Computed values

r²SCAN run on Mg2NbIr3Sb3 (space group Imm2) finished: heat of formation = -0.56 eV/atom